Calculated properties

[HSE] wurtzite GaN (space group P63mc), interstitial F, in its lowest form at each charge (remark: it may have changed its form; not checked against measurements): formation enthalpy change of the defect in charge state +1 with +2% equibiaxial strain in the (001) plane, Fermi energy at the valence-band edge = -73 meV
[HSE] 4H-SiC (space group P6_3mc), substitutional Be impurity at the C site (Be_C), lowest-energy configuration for each charge state (remark: it may have changed its form; not checked against measurements): formation enthalpy change of the defect in charge state -1 with +2% equibiaxial strain in the (001) plane, Fermi energy at the valence-band edge = -649 meV
[HSE] quartz (SiO2) (space group P3_221), B–H defect pair (B_Si–H_i), lowest-energy configuration for each charge state (remark: the supercell may bias an open shell's anisotropy; a charge isn't stable at this strain; not checked against measurements): formation enthalpy change of the defect in charge state +1 with +2% equibiaxial strain in the (001) plane, Fermi energy at the valence-band edge = 113 meV
[HSE] β-Ga2O3 (space group C2/m), C on O's site next to C on O's site, in its lowest form at each charge (remark: the supercell may bias an open shell's anisotropy; a charge isn't stable at this strain; not checked against measurements): formation enthalpy change of the defect in charge state +1 with +2% equibiaxial strain in the (001) plane, Fermi energy at the valence-band edge = -22 meV
[HSE] HfZrO4 (space group Pc), Al–C defect pair (Al_Hf–C_O), ordered alloy, lowest-energy configuration for each charge state (remark: the supercell may bias an open shell's anisotropy; a charge isn't stable at this strain; not checked against measurements): strain-induced shift in formation energy under +2% in-plane biaxial strain on (001), charge state q = 0 = -43 meV